Co (0001), bare, 3-hexyne adsorbed, 0.84 nm² surface unit cell by r²SCAN+rVV10 -> shortest adsorbate–surface C–Co distance (C of the adsorbate, Co of the surface) 2.03 Å, relative lengthening of the adsorbate's most stretched C-C bond on adsorption 15 %, adsorbate net charge from Bader analysis -0.76 e
H2 adsorbed on hydroxylated wurtzite ZnO(10-10), with 3.0 terminal OH, 3.0 bridging OH and 3.0 H2O per nm², molecular adsorption, coverage 0.75 nm⁻² by ωB97M-V//r²SCAN+rVV10 (remark: not checked against measurements) -> adsorption energy, defined as E(adsorbate/surface) − E(surface) − E(free adsorbate) -0.10 eV
silicon (001) (clean, 2x1 reconstruction), band of the scissor of AsH2 bonded to Ge (one mode per cell) at the reacting site after the step AsH3(g) → AsH2* + H* (at neighbouring atoms of two dimers in one row (bare Ge and bare Ge)), 2.4 nm² supercell by rev-vdW-DF2 (remark: not checked against measurements; the product may have lower forms) -> infrared band strength per cell for out-of-plane polarisation 0.1 km/mol
gas-phase reaction NiCl2 + CH3OH → Ni(CH3O)Cl + HCl by collision-limit rate theory on PBE0-D3(BJ)//ωB97X-D3(BJ) (remark: the same calculation in ωB97M-V missed its lab check on rates; no saddle was found, and the real rate may be far lower) -> log10 of an upper limit on the rate constant (cm³ molecule⁻¹ s⁻¹) at 100 °C in the high-pressure limit -16.4, log10 of an upper limit on the rate constant (cm³ molecule⁻¹ s⁻¹) at 200 °C in the high-pressure limit -14.7, log10 of an upper limit on the rate constant (cm³ molecule⁻¹ s⁻¹) at 300 °C in the high-pressure limit -13.7, log10 of an upper limit on the rate constant (cm³ molecule⁻¹ s⁻¹) at 400 °C in the high-pressure limit -12.9
asymmetric 12.7° tilt grain boundary about [110], (-6 6 7)/(-7 7 5) in bcc Mo by r2SCAN meta-GGA (remark: not checked against measurements) -> γGB 1.39 J/m2
a-Al2O3 slab with 7.2 surface OH per nm², isopropoxodimethylaluminium adsorbed on a full inhibitor layer of acetic acid (bound by AcOH + OH* → C2H3O2* + H2O; 5.4 per nm²), less one molecule per cell,, 1.11 nm² surface unit cell by r²SCAN+rVV10 (remark: not checked against measurements; one patch of a glass that a learned potential made; the reference layer relaxed to a lower form; the slab has a lower form) -> molecular ΔE_ads (negative for binding) -1.69 eV
clean Mo(110) vs. a-Si3N4 bearing 4.3 NH2/nm² and 4.3 NH/nm², initial uptake of MoOF4 after the inhibitor bis(dimethylamino)dimethylsilane (100 Pa; a layer with a one-molecule gap in each cell wherever it stays), under 10 Pa of precursor by transition-state theory on optB88-vdW//r²SCAN+rVV10 (no better than guessing on published processes) (remark: r2SCAN+rVV10 missed its lab check on sticking probabilities; first steps on ideal surfaces, not a film's selectivity; one patch of a glass that a learned potential made; the slab has a lower form; this approach missed its lab check on selectivity; uptake on Mo(110) is rough) -> log10 of the Mo(110)/Si3N4 uptake rate ratio at 250 °C 0.0, log10 of the Mo(110)/Si3N4 uptake rate ratio at 400 °C 0.0, log10 of the Mo(110)/Si3N4 uptake rate ratio at 550 °C 0.0
the gas-phase dissociative ionization e⁻ + IrCp(chd) → Ir(chd) + Cp⁺ + 2 e⁻, chd: 1,3-cyclohexadiene by r²SCAN-D4//ωB97X-D3(BJ) (remark: not checked against measurements) -> 0 K thermochemical limit for the reaction 13.41 eV
H at the Σ3 (112)[1-10] symmetric tilt grain boundary in fcc Rh, interstitial, 1.41 solute atoms per nm² by r²SCAN + Landauer transport (remark: this method missed its lab check on pure metals' clean boundaries; may not be converged) -> solute-induced increase in specific grain boundary resistance -0.001 fΩ m², AR 0.366 fΩ m², average probability of electron reflection 45.9 %, G/A (Landauer) 1.252 ×10¹⁵ S/m²
Σ3 (441)/(225)[1-10] ATGB in CsCl-type NiAl by r2SCAN meta-GGA (remark: not checked against measurements; a lower structure may exist; the cut leaves faces that lie above the crystal's plain ones) -> work of separation per unit area 3.70 J/m2
pair of neutral K and Mn atoms in vacuum, lowest electronic state found, head-on collision, vs. center-of-mass energy by scalar-relativistic ωB97M-V (remark: not checked against measurements) -> r_min at 1000 eV 0.4872 Å, r_min at 3000 eV 0.3261 Å
nitrogen substituting for oxygen near the interface of amorphous Al2O3 on amorphous InGaZnO4, 6.5 Å from interface 1 on the amorphous InGaZnO4 side by HISS (remark: one site in one model; the glass itself may hold the carrier; includes a wider rearrangement of the stack; the same calculation in HSE06 missed its lab check) -> +2/-1 trap level above the valence band edge of amorphous InGaZnO4 2.94 eV
SiO2(101) (α-cristobalite, 4.9 single silanols/nm²), band of the antisymmetric C-H stretch of CH2 bonded to C and Si (mixed with the antisymmetric C-H stretch of CH2 bonded to two C; one mode per cell) at the reacting site after the step O-H* + Si(nPr)(OMe)3 → O-Si(nPr)(OMe)2* + MeOH, 1.6 nm² supercell by rev-vdW-DF2 (remark: the product may have lower forms) -> mean length of the bonds involved in the stretch 1.107 Å
Co at the (10-13)[1-210] symmetric tilt grain boundary in hcp Ru, substituting for Ru, 4.5 solute atoms per nm² by LDA + Landauer transport (remark: the same calculation in r2SCAN missed its lab check on pure metals' clean boundaries; the functionals differ widely on the added resistance; what a magnetic solute adds depends strongly on the functional; the functionals differ on the solute's moment; may not be converged; its magnetic state is unsure) -> RA_↑ 0.739 fΩ m², specific resistance of the spin-down channel 0.655 fΩ m²
third transition state in the aqueous cleavage of the Si-O bond of Si(OSiH3)2(OCH3)-OSiH3 (a cluster model of SiO2) by HF with H3O⁺, 3 further explicit waters, etchant at 1 mol/L, its parts already together, associative path; at this point: Si-O breaks by B3LYP-D4/C-PCM -> length of the Si–O bond to the leaving group 2.191 Å, imaginary frequency magnitude 86 cm-1
a 2-atom Ru cluster on graphene, lowest flat-lying form by r²SCAN+rVV10 -> shortest Ru-Ru distance in the cluster 2.14 Å, distance to the nearest surface C atom 2.19 Å, cluster net charge from Bader analysis 0.45 e, net Hirshfeld spin moment of the cluster 4.0 μB, cluster–support adhesion energy, E_adh (gas-phase cluster fixed in the adsorbed geometry as reference, positive for binding) 1.67 eV